When a single Ru adatom on Ag(110) is calculated with r2SCAN+rVV10, the minimum adatom–Ag distance at the TS of the lowest-barrier hop is 2.63 angstrom, the height above the topmost atom of the clean surface at the saddle point of the lowest-barrier hop is 1.04 angstrom, the QTAIM (Bader) charge at the saddle point of the lowest-barrier hop is 0.11 e and the abs(m_s) of the adatom from Hirshfeld partitioning, saddle point of the lowest-barrier hop is 2.60 μB.